First-principles data

GGA-PBEsol run on diffusion of the pair of substitutional Cl and a vacancy on Si sites along the coincidence interface of tetragonal MoSi2(110) with β-Si3N4(0001), 3:1 surface unit cells, twist angle 29.9°, in-plane strain in Si3N4 of 3.1% and 2.8% (remark: the same calculation in r2SCAN missed its lab check; an idealized interface) finished: ΔE_seg (reference: same defect in bulk MoSi2, negative = segregation favored) = -2.06 eV